formula & space group & functional & mean Bader basin volume (Li) [Å³] & mean Bader basin volume (B) [Å³] & mean Bader basin volume (N) [Å³] & mean Bader basin volume (H) [Å³] \\
\hline
B1 H6 Li2 N1 & R$\bar{3}$, No. 148 & r²SCAN & 3.3 & 3.6 & 19.6 & 8.6 \\